DFT results

The etch step F2(g) → F (on a further Si and a further Si) + F (on a further Si), with the surface's Si-Si parted (the first reaction of F2 near the Sn-Si back bond of (*Si)SnF3; once the site has reacted with 2 F2; Sn in place of the reacting Si atom) on Si(100)-(2×1), with one F on each dimer atom (1.18 nm² cell) was studied in HSE06-D3(BJ)//r2SCAN+rVV10 (remark: not checked against measurements), where its adsorption energy before reaction (negative if bound) equals -0.04 eV and its reaction energy (from the separated reactants to the product) equals -5.43 eV. Within HSE06-D3(BJ)//r2SCAN+rVV10, the reaction O-Hf(NEtMe)3* + tBuOH → O-Hf(NEtMe)2(OtBu)* + HNEtMe (co-reactant's ligand exchange; following O-H* + Hf(NEtMe)4 → O-Hf(NEtMe)3* + HNEtMe; the grafted Hf is bonded to one O and one OH of the surface) on alpha-cristobalite SiO₂ (101) surface, single silanol coverage 4.9 /nm² (1.63 nm² cell) (remark: not checked against measurements) is found to have an adsorption energy before reaction (negative if bound) of -0.95 eV, a reaction energy (from the separated reactants to the separated products) of -0.59 eV, a reaction energy (from the separated reactants to the separated products, at the best site found) of -0.83 eV, a reaction energy (from the separated reactants to the adsorbed products, before desorption) of -1.30 eV and a desorption energy of the gaseous product of 0.71 eV.